pristine (-111) facet of m-ZrO2, surface Zr atom (bonded to 6 O and H; 1.1 Å below the adsorbate-free surface's top heavy atom) beside intact adsorbed SiH2(NEt2)2, at a coverage of 0.75/nm² by r2SCAN ΔSCF on r2SCAN+rVV10 geometries (remark: its lab check passed, but had no case like this; less sure for a transition metal in a compound) => Zr 3d5/2 binding energy shift relative to the substrate peak 0.06 eV, initial-state contribution to the Zr 3d5/2 core-level shift relative to the substrate peak 0.06 eV, core-hole screening contribution to the Zr 3d5/2 BE shift relative to the substrate signal 0.00 eV